DFT results

| Crystal | Case | Theory | N···N separation for the bond broken by the reaction [Å] | Mayer bond order of the N-N bond cleaved in the reaction | r(Cu–N) for the shorter of the bonds formed in the reaction [Å] | Mayer bond order (MBO) of the shorter Cu–N bond made in the reaction | Internuclear distance R(Cu–N) for the longer bond formed on going from reactants to products [Å] | Mayer bond order of the longer Cu-N bond formed in the reaction |
|---|---|---|---|---|---|---|---|---|
| reactant complex of the gas-phase oxidative addition Cu(acac) + N2H4 → Cu(acac)(NH2)2 | singlet; acac: acetylacetonate | ωB97X-D3(BJ) | 1.44 | 1.06 | 1.98 | 0.52 | 2.81 | 0.00 |